In the lab, ZnO (P63mc) shows a band gap of 3.2 eV (bulk). Within GW (G0W0@PBE), rock-salt ZnO (Fm-3m) is found to have a calculated band gap E_g of 2.15 eV.